Calculated properties

We ran r2SCANh on CsRbPa2Se6 (Amm2) and found that its V/N is 33.1 Å³/atom.

When KFeO2 (I-42d) is calculated with r²SCAN, the theoretical density is 3.38 g/cm3, the energy relative to competing phases is -67 meV per atom and the cohesion energy is 4.60 eV atom⁻¹.

When RbMn2ScS4 (Cmme) is calculated with r2SCAN+rVV10, the maximum local magnetic moment is 4.06 μB, the magnetization is 0.00 T and the energy of the lowest non-ferromagnetic order relative to the ferromagnetic state is -121 meV per magnetic atom.

We ran HSE on Pb3(IO3)2F4 (C2/m) and found that its calculated electronic band gap is 4.70 eV.

When KInTe2 (I4/mcm) is calculated with r²SCAN, the theoretical density is 4.82 g/cm3, the energy relative to competing phases is -77 meV per atom and the cohesion energy is 2.84 eV atom⁻¹.

We ran r2SCAN+U on Cs2CoVF6 (Pmma) and found that its V/N is 18.2 Å³/atom.

Experiment gives RbNiCl3 (P63/mmc) an ordered moment of 1.3 μB (for Ni, extrapolated to 0 K, neutron diffraction). We ran GGA-PBE on RbNiCl3 (Pm-3m) and found that its maximum local magnetic moment is 1.28 μB, its magnetization is 0.00 T and its energy of the lowest non-ferromagnetic order relative to the ferromagnetic state is -270 meV per magnetic atom.

We ran r2SCAN+rVV10 on ThUSb4 (P4mm) and found that its theoretical density is 9.31 g/cm3, its energy relative to competing phases is -4 meV per atom, its cohesion energy is 4.66 eV atom⁻¹ and its D(EF) is 0.39 per eV per atom.